interstitial hydrogen near the Si₂N₂O/Si(001) heterointerface, on the a-Si₂N₂O side, 4.5 Å from interface 2, bonds: 1 N at charge +1, 2 Si at charge -1 by HSE (remark: one site in one model; its depth differs with its charge; this method missed its lab check) => effective U for charge state 0 -4.15 eV
gaseous MgH(vinyl)⁺, doublet, cation of: hydrido(vinyl)magnesium by ωB97X-D3(BJ) => zero-point vibrational energy (ZPVE) 1.185 eV, ω_min (harmonic) 106 cm⁻¹, highest harmonic vibrational frequency 3182 cm⁻¹
one Cu interstitial in hydrogenated amorphous silicon carbide, a-SiC:H, at 42% H, +1 charge state, average over supercells by HSE06 on r2SCAN geometries (remark: not checked against measurements; the glass is a bond-switching model) => barrier to diffuse 10 Å from its lowest-energy site 1.43 eV
Al₂Zn₂Ca in I4/mmm, monocrystalline with (101) top facet, current flow along [010], zero surface specularity by r2SCAN + a Boltzmann size-effect model (remark: not checked against measurements; its bulk resistivity comes from a calculation that missed its lab check) => electrical resistivity at T = 295 K for a square cross-section interconnect line with 5 nm width 29.0 micro-ohm cm, electrical resistivity at T = 295 K for a square cross-section interconnect line with 10 nm width 18.4 micro-ohm cm, electrical resistivity at T = 295 K for a square cross-section interconnect line with 20 nm width 12.9 micro-ohm cm
F_O defect in a-In-Ga-O (In/Ga = 1/1), 4-fold O site, pre-defect distances 1.98/2.04 Å to Ga and 2.16/2.54 Å to In by r²SCAN (remark: a learned potential made the glass; not checked against measurements; one site in one model; in a larger cell the conduction band may take its electrons) => (+/−) charge transition level below the CBM -0.95 eV
beta-Si₃N₄, Si vacancy (V_{Si}), M_tot = 1 μ_B at q = -1, M_tot = 0 μ_B at q = -2 by r²SCAN => ΔQ in the one-dimensional configuration coordinate diagram (-1/-2) 1.34 amu^½ Å, largest shift in atomic position between the relaxed -1 and -2 charge states 0.23 Å
Rh(acac)3 adsorbed on Rh(111) precovered with 3.8 NH per nm², 1.57 nm² cell, acac: acetylacetonate by rev-vdW-DF2 (remark: this method missed its lab check on clean surfaces) => adsorption energy (negative values indicate binding) -1.42 eV, ΔΔE_ads vs. clean surface (positive = weaker binding) 1.02 eV
unsupported 8-cation-layer ZrO₂ (010) slab cleaved from the centrosymmetric orthorhombic Pbcn phase, pristine surface, indexed using lattice parameters 5.0, 5.6 and 5.2 Å by r2SCAN+rVV10 (remark: not checked against measurements; the Pbcn crystal isn't quite a minimum; the film left that phase as it relaxed, and what it became depends on the search) => mean cation q_Bader (cation layer 1 from the surface, two-face average) 2.60 e, mean cation q_Bader (cation layer 2 from the surface, two-face average) 2.67 e, mean cation q_Bader (cation layer 3 from the surface, two-face average) 2.68 e, mean cation q_Bader (cation layer 4 from the surface, two-face average) 2.68 e
gas-phase reaction HfCl4(NHMe2) → HfCl4 + HNMe2 by a collision-limit estimate on PBE0-D3(BJ) (remark: not checked against measurements) => log₁₀ of the upper-bound high-pressure-limit rate coefficient in s⁻¹ at 200 °C 6.8, log₁₀ of the upper-bound high-pressure-limit rate coefficient in s⁻¹ at 300 °C 8.8, log₁₀ of the upper-bound high-pressure-limit rate coefficient in s⁻¹ at 400 °C 10.2
GaN, Li replacing Ga (Li_{Ga}), charge 0, Cs but nearly C3v symmetry, local vibrational mode: the 4th highest of 5, in a phonon gap by r²SCAN => vibration angle of the defect's Li atom with respect to the c-axis 71 degrees
gaseous Al(CF3)Cl2, name: dichloro(trifluoromethyl)aluminium by ωB97M-V//ωB97X-D3(BJ) => ionization energy without geometry relaxation 11.81 eV, AIE 10.55 eV
SiO₂/Si₀.₇₅Ge₀.₂₅(001) strained to Si, Si atom (bonded to 2 Si at 2.35 to 2.36 Å and 1 Ge at 2.37 Å; 2.3 Å from the defect's centre; 3.4 Å into the Si0.75Ge0.25 from the interface) at a Si vacancy (charge -1; spin moment 1 μB; 4.8 Å into the Si0.75Ge0.25 from the interface) in a stack by HSE06 ΔSCF (remark: atoms' shifts narrowly missed their lab check; one small model of the interface; the alloy is an ordered stand-in; the mean of any spin-split line; includes a move of the unpaired electrons, which photoemission may not show; the frozen core made Si's shifts 12% too large in test molecules; not converged with the cell's size) => Si 2p binding energy shift with respect to the same atom without the defect -1.02 eV
monoclinic HfO₂, Te replacing O (Te_{O}), 3-coordinate O site, mean O–Hf bond length 2.08 Å, spin-only moments 1 μB (charge +3) and 0 μB (charge +2), charge +3 in a higher-lying local minimum by r²SCAN (remark: it has rearranged away from the named sites; one charge is never the lowest (negative U); this method missed its lab check) => (3+/2+) charge transition level above the VBM 1.18 eV, (3+/2+) charge transition level below the CBM 3.41 eV
Ru/TaN/Ru junction in which hcp Ru(0001) electrodes sandwich 3 atomic planes of rock-salt TaN(111) with Ta termination, stack listed bottom to top, 4:3:4 surface unit cells, maximum strain 0.3%, twist between close-packed rows of successive crystals 30° then 30° by r²SCAN (remark: an idealized interface) => spacing between the terminal TaN plane and the first plane of the upper Ru 2.21 Å, d_min(N-Ru) between the TaN and the top Ru 3.60 Å, d_min(Ta-Ru) between the TaN and the top Ru 2.46 Å
Ge(110) slab with H atoms on the remaining surface sites, gain peak (mostly the Ge-H stretch of GeH bonded to two Ge) in the infrared difference spectrum (after less before, reacting groups only, field normal to the surface, 20 cm-1 line width) of the step GeH3* → GeH* + H2(g) (at two bonded surface atoms (Ge-GeH3 and Ge-H)), cell covering 1.4 square nanometres by r2SCAN+rVV10 (remark: the product may have lower forms) => wave number (harmonic) 1912 cm⁻¹
AlSb, Mg replacing Al (Mg_{Al}) by DD-RSH-CAM (remark: this method missed its lab check) => highest stable charge state 0.00 e, lowest stable net charge -1 e